First-principles data

PbSn2HgTe4 (P2/m) / r2SCAN meta-GGA / mean interatomic distance between tin and its 6 nearest neighbouring atoms 3.154 Å
SnWPt2S4Se4 (C2/m) / r2SCAN+rVV10 / mean interatomic distance between tin and its 6 nearest neighbouring atoms 2.627 Å / mean interatomic distance between tungsten and its 6 nearest neighbouring atoms 2.432 Å
ZrSn2S4Se2 (Cm) / r2SCAN+rVV10 / mean interatomic distance between tin and its 6 nearest neighbouring atoms 2.631 Å
Sn7PbO12 (P1) / r2SCAN meta-GGA / mean interatomic distance between tin and its 6 nearest neighbouring atoms 2.408 Å